First-principles data

ScOCl in Pmmn, for T = 300 K by r2SCAN+rVV10 -> lattice thermal conductivity (κ<sub>l</sub>) along [100] 14 W m⁻¹ K⁻¹, b-axis lattice thermal conductivity 11 W m⁻¹ K⁻¹, c-axis lattice thermal conductivity 1.1 W m⁻¹ K⁻¹
K<sub>6</sub>CdTe<sub>4</sub> in P6<sub>3</sub>mc by r2SCAN+rVV10 and r2SCAN -> longitudinal piezoelectric e constant maximised over direction 0.46 C/m2, maximum longitudinal g coefficient 698 mV m/N, maximum piezoelectric coupling k² for the thickness mode 18.8 %, maximum squared thickness-shear coupling factor 23.7 %, largest effective e<sub>31</sub> of a substrate-clamped film 0.58 C/m2, maximum thin-film energy harvesting figure of merit 3.9 GPa